First-principles data

rVV10 run on Co3NiCu2Sn2 (Fmmm, #69) (remark: doubtful: it includes the strain energy of another functional's geometry) finished: energy of mixing from Ni2CuSn and Co2CuSn in the P4/mmm structure = -1.270 meV/atom
rVV10 run on CoNiCuSn (Pmmm, #47) (remark: doubtful: it includes the strain energy of another functional's geometry) finished: energy of mixing from Ni2CuSn and Co2CuSn in the P4/mmm structure = -10.97 meV/atom